Computed values

Formula, Case, Functional, Remark, Calculated ΔEg on doping (host-like band edges) [eV]
silicon (space group Fd-3m) substitutionally doped with antimony to 2.3×10²⁰ atoms/cm³ (0.463 atomic percent), "regularly spaced neutral dopants, constrained to the pristine r2SCAN cell, no SO coupling", r²SCAN, the same calculation in HSE06 missed its lab check, -0.010
"Si-substituted In2O3 (Ia-3, 6.25% of the In sublattice, dopant concentration 1.9×10²¹ cm⁻³)", "charge-neutral periodic doping, site bonded to 6 oxygen atoms, cell fixed to the undoped r2SCAN lattice, dopant site symmetry -3, no spin-orbit interaction", HSE06 on r2SCAN geometries, "this method missed its lab check; another form is close in energy, and other methods may prefer it", -0.294
3C-SiC (F-43m) with As on 0.926% of the C sites (4.5×10²⁰ cm⁻³), "periodic array of neutral dopants, at the undoped r2SCAN lattice, no spin-orbit coupling", TASK on r2SCAN geometries, the same calculation in HSE06 missed its lab check, -0.060
3C-SiC (F-43m) with As on 1.56% of the C sites (7.6×10²⁰ cm⁻³), "periodic array of neutral dopants, at the undoped r2SCAN lattice, no spin-orbit coupling", r²SCAN, the same calculation in HSE06 missed its lab check, -0.086
"Ta-substituted 2H-WSe2 (P63/mmc, 12.5% of the W sublattice, 2.0×10²¹ dopants/cm³)", "bulk layered material, ordered neutral dopants, lattice constants fixed at pristine r2SCAN+rVV10 values, SOC neglected", r2SCAN on r2SCAN+rVV10 geometries, the same calculation in HSE06 missed its lab check, -0.091
2H-WSe2 (P63/mmc) substitutionally doped with vanadium to 5.0×10²⁰ cm⁻³ (3.12% of the tungsten sites), "bulk layered material, ordered neutral dopants, lattice constants fixed at pristine r2SCAN+rVV10 values, SOC neglected", TASK on r2SCAN+rVV10 geometries, the same calculation in HSE06 missed its lab check, -0.054
2H-WSe2 (P63/mmc) substitutionally doped with tantalum to 6.7×10²⁰ cm⁻³ (4.17% of the tungsten sites), "bulk layered material, ordered neutral dopants, lattice constants fixed at pristine r2SCAN+rVV10 values, SOC neglected", TASK on r2SCAN+rVV10 geometries, the same calculation in HSE06 missed its lab check, -0.047
monoclinic β-Ga2O3 (C2/m) with 2.78% of the O atoms replaced by Se (1.6×10²¹ cm⁻³), "periodic array of neutral dopants, site beside 3 Ga (1 of them tetrahedral), at the undoped r2SCAN lattice, no spin-orbit coupling", LAK on r2SCAN geometries, the same calculation in HSE06 missed its lab check; other states lie between the host-like edges, 0.279
"Ta-substituted 2H-WS2 (P63/mmc, 12.5% of the W sublattice, 2.3×10²¹ dopants/cm³)", "bulk layered material, ordered neutral dopants, lattice constants fixed at pristine r2SCAN+rVV10 values, SOC neglected", HSE06 on r2SCAN+rVV10 geometries, this method missed its lab check, -0.215
germanium (space group Fd-3m) substitutionally doped with arsenic to 8.1×10²⁰ atoms/cm³ (1.85 atomic percent), "periodically doped with neutral impurities, r2SCAN cell parameters from before doping, excluding SOC, CB edge read at the L point", TASK on r2SCAN geometries, the same calculation in HSE06 missed its lab check; the band edge that is followed isn't the host's outermost in this method, -0.067
"Sn-doped InGaZnO4 (R3m, 6.25% of In sites, 7.7×10²⁰ cm⁻³)", "host crystal with unmixed Ga and Zn layers at its undoped r2SCAN lattice constants, regularly spaced neutral dopants, without spin-orbit effects", r²SCAN, the same calculation in HSE06 missed its lab check, -0.082
antimony-doped SiGe (F-43m) with a dopant concentration of 7.3×10²⁰ atoms/cm³ (3.12% of the germanium replaced), "periodically doped ordered alloy, neutral impurities, r2SCAN cell parameters from before doping, excluding SOC", HSE06 on r2SCAN geometries, this method missed its lab check, -0.030